Calculations on Sn$_{2}$Hf in Cmcm ((001) biaxial strain, ε = -1.5%) with DFT-r2SCAN yield a density of states within about 0.2 eV of the Fermi energy of 0.331 states/eV per atom, an E(ε) − E(0) of 4.172 meV per atom and an avg. in-plane stress (+ = tension) of -1.895 GPa.

Calculations on Pd$_{2}$Pt$_{3}$ in P$\bar{3}$m1 (lattice parameters set to Pt$_{3}$Au$_{2}$ values) with DFT-PBEsol (remark: without LO-TO splitting) yield an ω$_{max}$(Γ) of 171 1/cm.

Calculations on Au$_{3}$Na$_{2}$KSbP in R3m ((0001) biaxial strain, ε = -1.6%) with SOGGA11-X yield a calculated E$_{gap}$ of 1.93 eV.

With MACE-MPA-0 (machine-learned potential), we obtain for NaTaN2 in R-3m (at 7.5 GPa) a V/N of 11.7 Å^3/atom.

Calculations on AgCd2GaS4 in I-42m with mBJ yield a m$_{e}$* of 0.25 m₀.

Calculations on ZrHfSr$_{2}$O$_{6}$ in Pm with DFT-PBEsol yield an arithmetic mean of the Voigt and Reuss shear moduli of 30.33 GPa, a Hill Young's modulus E$_{H}$ of 79.99 GPa, a Poisson's ratio (Voigt–Reuss–Hill average) of 0.318, an isotropic aggregate V$_{P}$ of 4.809 km/s and a v$_{t}$ (polycrystal) of 2.482 km/s.

With DFT-r2SCAN, we obtain for RuPdSrGe$_{2}$ in I$\bar{4}$m2 (lattice parameters set to SrNiRuGe$_{2}$ values) a density of states within about 0.2 eV of the Fermi energy of 0.286 states/eV per atom, a free-carrier plasma energy averaged over all directions of 3.863 eV, a ħω_p,ab of 3.470 eV, a c-axis Drude plasma frequency of 4.549 eV, a direction-averaged resistivity scaling figure of merit (ρ$_{0λ}$) of 21.17 10⁻¹⁶ Ω m² and a ρλ figure of merit for basal-plane transport of 24.37 10⁻¹⁶ Ω m².

With DFT-r2SCAN, we obtain for InAuCs$_{2}$H$_{6}$ in Cm a bulk elastic modulus of 9 GPa.

Calculations on La$_{2}$Sc in I4/mmm with DFT-PBEsol yield a product of resistivity and electron mean free path along the c direction of 13.95 10⁻¹⁶ Ω m².

With DFT (LDA), we obtain for Zr4C2SSe in P-6m2 a V/N of 15.3 Å^3/atom.

With WC, we obtain for Cd$_{3}$MgS$_{2}$Se$_{2}$ in R3m a ΔE$_{f}$ of -0.79 eV per atom.

With HISS, we obtain for CaGeN in P4/nmm (+3% uniaxial strain along [001]) (remark: without LO-TO splitting) an ω$_{max}$(Γ) of 744 1/cm.

With DFT-r2SCAN, we obtain for cesium dititanate (Cs$_{2}$Ti$_{2}$O$_{5}$) in C2/m a calculated E$_{gap}$ of 3.91 eV.

With HSEsol, we obtain for SnCu$_{4}$In in F$\bar{4}$3m a softest optical mode frequency at q = 0 (negative if unstable) of 63.08 1/cm.

Calculations on Na2BaSrBi2 in P-4m2 with DFT-HSE06 yield a m$_{e}$* of 0.15 m₀.

With DFT-r2SCAN, we obtain for HfRhBi in F-43m a softest optical mode frequency at q = 0 (negative if unstable) of 135.8 1/cm, an average κ$_{L}$ at 300 K of 11.97 W/(m·K) and an average κ$_{L}$ at 300 K (isotopically pure) of 12.03 W/(m·K).